| Compound | Space group | Case | Method | Cohesive energy per atom [eV/atom] | experiment |
|---|---|---|---|---|---|
| tausonite (SrTiO$_3$) | - | on the r2SCAN structure | diffusion Monte Carlo | 6.28 | - |
| smithsonite (ZnCO$_3$) | R-3c, no. 167 | on the r2SCAN structure | RPA | 4.73 | - |
| Ba$_6$BiB$_3$S$_{12}$ | P2$_1$/c, no. 14 | - | r2SCAN+rVV10 | 4.93 | - |
| ScCl$_3$ | R-3, no. 148 | on the r2SCAN+rVV10 structure | diffusion Monte Carlo | 4.37 | cohesive energy 4.45 eV per atom (heats of formation) |